Simulation summary

MoO3 (molybdenum trioxide), 2D sheet, biaxial strain ε∥ = -0.75% by GGA-PBE → hole eff. mass (directional harmonic avg.) 1.238 m₀, ΔE vs. the undeformed cell 1.167 meV per atom, mean normal membrane stress (tension positive) -1.083 N/m